[ωB97M-V//ωB97X-D3(BJ)] O⁻ + MoOClBr⁺ ion-pair channel of gas-phase MoO₂ClBr under electron impact (remark: not checked against measurements): thermodynamic threshold (T = 0 K) = 13.50 eV
[B2GP-PLYP-D3(BJ)//ωB97X-D3(BJ)] the gas-phase dissociative electron attachment e⁻ + W(O)Me → WO⁻ + CH3 (remark: not checked against measurements): thermodynamic threshold (T = 0 K) = 1.79 eV
[ωB97M-V//ωB97X-D3(BJ)] the gas-phase dissociative electron attachment e⁻ + GaH(PH3) → GaH⁻ + PH3 (remark: not checked against measurements): thermodynamic threshold (T = 0 K) = 0.13 eV
[B2GP-PLYP-D3(BJ)//ωB97X-D3(BJ)] the gas-phase dissociative electron attachment e⁻ + HfCp2Me → HfCp2 + CH3⁻ (remark: not checked against measurements; a ground state's spin is unsure): thermodynamic threshold (T = 0 K) = 3.26 eV
[ωB97M-V//ωB97X-D3(BJ)] electron-impact dissociative attachment of WF₃Cl gas forming WF₃ and Cl⁻ (remark: not checked against measurements; a ground state's spin is unsure): thermodynamic threshold (T = 0 K) = 0.31 eV
[PBE0-D3(BJ)//ωB97X-D3(BJ)] gas-phase dissociative electron attachment e⁻ + Se(vinyl)Cl → SeCl⁻ + C2H3 (remark: not checked against measurements): thermodynamic threshold (T = 0 K) = 0.69 eV
[ωB97M-V//ωB97X-D3(BJ)] gas-phase dissociative electron attachment e⁻ + AlCl3(NMe3) → AlCl3⁻ + NMe3 (remark: not checked against measurements): thermodynamic threshold (T = 0 K) = 0.65 eV
[CCSD(T)//ωB97X-D3(BJ)] gas-phase DEA pathway from Mg(NCO)₂ to the fragment anion NCO⁻ and its neutral counterpart Mg(NCO) (remark: not checked against measurements): thermodynamic threshold (T = 0 K) = 1.24 eV
[r2SCAN-D4//ωB97X-D3(BJ)] the gas-phase dissociative electron attachment e⁻ + BMe2(OCH2CF3) → BMe(OCH2CF3) + CH3⁻ (remark: not checked against measurements): thermodynamic threshold (T = 0 K) = 4.22 eV
[ωB97M-V//ωB97X-D3(BJ)] formation of the AsH₃⁺/InCl₂⁻ ion pair in electron collisions with free InCl₂(AsH₃) molecules (remark: not checked against measurements): thermodynamic threshold (T = 0 K) = 6.75 eV
[r2SCAN-D4//ωB97X-D3(BJ)] gas-phase dissociative ionization e⁻ + HfCp(OH) → Hf(OH) + Cp⁺ + 2 e⁻ (remark: not checked against measurements): thermodynamic threshold (T = 0 K) = 12.54 eV
[r2SCAN-D4//ωB97X-D3(BJ)] e + SiF₃I → F + SiF₂I+ + 2e (dissociative ionization, gas phase) (remark: not checked against measurements): thermodynamic threshold (T = 0 K) = 14.81 eV
[PBE0-D3(BJ)//ωB97X-D3(BJ)] gas-phase dissociative electron attachment e⁻ + Y(MeCp)2 → Y(MeCp) + MeCp⁻ (remark: not checked against measurements; a ground state's spin is unsure): thermodynamic threshold (T = 0 K) = 2.63 eV
[CCSD(T)//ωB97X-D3(BJ)] gas-phase dissociative ionization e⁻ + Zr(NH2)2(NMe2) → Zr(NH2)(NMe2)⁺ + NH2 + 2 e⁻ (remark: not checked against measurements): thermodynamic threshold (T = 0 K) = 10.21 eV
[B2GP-PLYP-D3(BJ)//ωB97X-D3(BJ)] gas-phase dissociative ionization e⁻ + tBu-amd → (CH3)3CNCNC(CH3)3 + CH3⁺ + 2 e⁻, parent molecule: the neutral radical of the N,N'-di-tert-butylacetamidinato ligand (remark: not checked against measurements): thermodynamic threshold (T = 0 K) = 10.13 eV
[PBE0-D3(BJ)//ωB97X-D3(BJ)] the gas-phase dissociative electron attachment e⁻ + SiHEt → SiH + C2H5⁻ (remark: not checked against measurements): thermodynamic threshold (T = 0 K) = 3.27 eV
[B2GP-PLYP-D3(BJ)//ωB97X-D3(BJ)] gas-phase dissociative electron attachment e⁻ + TiF4(NHMe2) → TiF3(NHMe2)⁻ + F (remark: not checked against measurements; a ground state's spin is unsure): thermodynamic threshold (T = 0 K) = 5.57 eV
[CCSD(T)//ωB97X-D3(BJ)] gas-phase dissociative ionization e⁻ + Ga(OMe) → Ga⁺ + OCH3 + 2 e⁻ (remark: not checked against measurements): thermodynamic threshold (T = 0 K) = 10.12 eV
[B2GP-PLYP-D3(BJ)//ωB97X-D3(BJ)] gas-phase dissociative electron attachment e⁻ + Ru(NMe2)3 → Ru(NMe2)2 + NMe2⁻ (remark: not checked against measurements): thermodynamic threshold (T = 0 K) = 2.72 eV
[PBE0-D3(BJ)//ωB97X-D3(BJ)] the gas-phase dissociative ionization e⁻ + CF3SH → CF3S⁺ (rearranged) + H + 2 e⁻, parent molecule: trifluoromethanethiol (remark: not checked against measurements): thermodynamic threshold (T = 0 K) = 13.10 eV
[r2SCAN-D4//ωB97X-D3(BJ)] formation of the CO⁺/Mo(N₂)⁻ ion pair in electron collisions with free Mo(CO)(N₂) molecules (remark: not checked against measurements; a ground state's spin is unsure): thermodynamic threshold (T = 0 K) = 15.16 eV
[CCSD(T)//ωB97X-D3(BJ)] e + BF₂Cl → F + BFCl+ + 2e (dissociative ionization, gas phase) (remark: not checked against measurements): thermodynamic threshold (T = 0 K) = 15.09 eV
[B2GP-PLYP-D3(BJ)//ωB97X-D3(BJ)] gas-phase dissociative electron attachment e⁻ + Ru(dmae) → Ru⁻ + dmae, dmae: 2-dimethylaminoethoxo (remark: not checked against measurements; a ground state's spin is unsure; spin-contaminated; an atom's spin-orbit lowering may be too small): thermodynamic threshold (T = 0 K) = 2.49 eV
[PBE0-D3(BJ)//ωB97X-D3(BJ)] gas-phase dissociative ionization e⁻ + MoO2EtCl → Mo(O)EtCl⁺ + O + 2 e⁻ (remark: not checked against measurements): thermodynamic threshold (T = 0 K) = 13.74 eV